Calculated properties

Formula, Space group, Theory, Result
Zr4SiC2Sb, P-6m2, DFT (r2SCAN), average net Bader charge per Zr atom 1.66 e; average net Bader charge per Si atom -1.25 e; average net Bader charge per C atom -2.17 e; average net Bader charge per Sb atom -1.06 e
Ba2SnGe3, Fmmm, DFT (r2SCAN), average net Bader charge per Ba atom 1.25 e; average net Bader charge per Sn atom -0.52 e; average net Bader charge per Ge atom -0.66 e
scandium hafnium nickel germanide (ScHf2Ni4Ge4), Immm, DFT (r2SCAN), average net Bader charge per Sc atom 1.54 e; average net Bader charge per Hf atom 1.67 e; average net Bader charge per Ni atom -0.44 e; average net Bader charge per Ge atom -0.78 e
Y3ZrPt12, P4/mmm, DFT (r2SCAN), average net Bader charge per Y atom 1.80 e; average net Bader charge per Zr atom 1.96 e; average net Bader charge per Pt atom -0.61 e
NaTi2SbO6, P4mm, DFT (r2SCAN), average net Bader charge per Na atom 0.90 e; average net Bader charge per Ti atom 2.28 e; average net Bader charge per Sb atom 2.01 e; average net Bader charge per O atom -1.24 e
intermetallic Nb13Ru3, Amm2, DFT (r2SCAN), average net Bader charge per Nb atom 0.28 e; average net Bader charge per Ru atom -1.22 e
intermetallic Mg6RhAu2, P-3m1, DFT (r2SCAN), average net Bader charge per Mg atom 1.47 e; average net Bader charge per Rh atom -2.02 e; average net Bader charge per Au atom -3.39 e
Sr2IrCu3Ge4, P-4m2, DFT (r2SCAN), average net Bader charge per Sr atom 1.38 e; average net Bader charge per Ir atom -1.02 e; average net Bader charge per Cu atom -0.21 e; average net Bader charge per Ge atom -0.28 e
Pd5SnBi, P4/mmm, DFT (r2SCAN), average net Bader charge per Pd atom -0.27 e; average net Bader charge per Sn atom 0.86 e; average net Bader charge per Bi atom 0.50 e
alpha-YbH2, -, DFT (r2SCAN), average net Bader charge per Yb atom 1.44 e; average net Bader charge per H atom -0.72 e
lead selenide (PbSe3), Pnma, r2SCAN+rVV10, average net Bader charge per Pb atom 0.98 e; average net Bader charge per Se atom -0.33 e
intermetallic NbV4Ru5, P4/mmm, DFT (r2SCAN), average net Bader charge per Nb atom 0.95 e; average net Bader charge per V atom 1.13 e; average net Bader charge per Ru atom -1.09 e
intermetallic CaLa3Ag2, Pmc21, DFT (r2SCAN), average net Bader charge per Ca atom 1.25 e; average net Bader charge per La atom 0.92 e; average net Bader charge per Ag atom -2.01 e
CsAu2AsS4, I222, r2SCAN+rVV10, average net Bader charge per Cs atom 0.84 e; average net Bader charge per Au atom 0.12 e; average net Bader charge per As atom 1.13 e; average net Bader charge per S atom -0.55 e
Y2Pt3Ge, R-3m, DFT (r2SCAN), average net Bader charge per Y atom 1.72 e; average net Bader charge per Pt atom -1.15 e; average net Bader charge per Ge atom 0.02 e
BiAuO2, R-3m, DFT (r2SCAN), average net Bader charge per Bi atom 1.97 e; average net Bader charge per Au atom 0.37 e; average net Bader charge per O atom -1.17 e